Simulation summary

We ran PBE0-D3(BJ)//ωB97X-D3(BJ) on the gas-phase dissociative electron attachment e⁻ + ZnMe(OPh) → Zn(OPh)⁻ + CH3 (remark: not checked against measurements) and found that its thermochemical threshold at 0 K is 0.92 eV.